compound	space group	system	method	remark	result	experimental value
Nb₇B₄C₄	Immm	-	r²SCAN	-	middle principal plasma frequency normalised by the highest 0.95; flat-surface solar absorptance 43 %; T_vis (daylight, 200 nm thick film) 0.00 %; −ε1/ε2 at 555 nm 0.00; R(555 nm) 58 %; polarization contrast in reflectance at 555 nm 22 points	-
Ba₃Sn₂O₇	I4/mmm	-	ensemble Monte Carlo (on r2SCAN's valleys corrected by HSE06)	still rising where the simulation ends	maximum of the electron velocity–field curve at 600 K 1.398 10⁷ cm/s	-
ordered Bi₂Se₁.₅S₁.₅	Pmc2₁	-	AMSET (on HSE06's bands)	-	μn (photodiode) 23.8 cm2/V·s; hole mobility in the photodiode 13.1 cm2/V·s	-
tin(II) tungstate	Pnna	-	HSE06	-	calculated minimum direct band gap 2.41 eV; mass density 7.31 g/cm^3; ΔE vs. competing phases 11 meV per atom	SnWO4 (β, cubic, P213): band gap 2.6 eV
InAlS₃	P6₁	-	r2SCAN+rVV10	-	net magnetic moment μ 0.00 μ_B/atom	-
Ag₂MnGeTe₄	I4̄2m	(001)-oriented surface	r²SCAN	-	surface formation energy 0.24 J/m2	-
CaW₂B₆	Immm	-	PBEsol	-	G 163 GPa; E-modulus 397 GPa	-
CdIn₂GeSb₄	I4̄2m	-	r2SCAN+rVV10	-	net magnetic moment μ 0.00 μ_B/atom	-
Mn₅Ga₃	P6₃/mcm	(0001)-oriented surface	r²SCAN	-	surface formation energy 1.35 J/m2	-
Hf2ZrSnN	Cmcm	-	r²SCAN	-	ΔHf -1.05 eV/atom	-
rock-salt HfC	Fm-3m	-	r²SCAN	-	spin polarization of the current (negative for minority spin) 0.00 %; smallest unscreened plasma frequency for any polarisation direction 3.74 eV; highest Drude plasma frequency along any direction 3.74 eV; ρλ product 27.8 10⁻¹⁶ Ω m²; resistivity–mean free path product along the most favorable axis 27.8 10⁻¹⁶ Ω m²; resistivity–mean free path product along the least favorable axis 27.8 10⁻¹⁶ Ω m²	-
tetragonal Na3PS4	P-421c	(110) surface	r²SCAN	perhaps lowered by a distortion	surface formation energy 0.34 J/m2	-
LaSeS	P2₁/c	-	G0W0 from HSE06 with spin-orbit coupling	-	E_inv (G0W0, negative for inverted bands) 2.11 eV; G0W0 class margin 2.11 eV	-
Er₄O₄S₃	Amm2	-	r²SCAN	-	G 53 GPa; E-modulus 136 GPa	-
Nd₃PS₃	R3c	-	r²SCAN	-	mass density 5.77 g/cm^3; ΔE vs. competing phases 16 meV per atom	-
ordered PbZr₀.₅Ti₀.₅O₃	I4mm	-	r2SCANh	without LO-TO splitting	maximum zone-center phonon frequency (no LO-TO splitting) 824 cm^-1	-
Fe₂Co₃Ga	P3̄m1	-	r2SCAN, with independent particles	-	k (film, λ = 365 nm) 3.21; refractive index n of the film at 365 nm 2.29	-
Hf₃MoZn₂	P3̄m1	(101̄0)-oriented surface	r²SCAN	-	work function φ 3.75 eV	-
DyCuGe	P6₃mc	-	r2SCAN, with independent particles	-	k (film, λ = 193 nm) 2.21; refractive index n of the film at 193 nm 1.49	-
purple plague (AuAl2)	Fm-3m	-	phonons alone in r2SCAN, at 300 K	-	r2SCAN electron mean free path at 300 K 18.3 nm	-
ZrPd₇	P4/mmm	-	r²SCAN	-	bulk elastic modulus 183 GPa	-
Ti₄TaIr	C2/m	-	r²SCAN	-	net magnetic moment μ 0.00 μ_B/atom	-
TiSn₂O₄	P4₂/mbc	-	r2SCAN+rVV10	-	mass density 5.47 g/cm^3; ΔE vs. competing phases 28 meV per atom; cohesive energy 5.58 eV/atom	-
Ni5Zn2Sn	Cmmm	spin-orbit: if heavy	the bands' velocities (r2SCAN, with PBEsol's spin-orbit correction)	-	plasma energy ħω_p (r2SCAN) 3.18 eV	-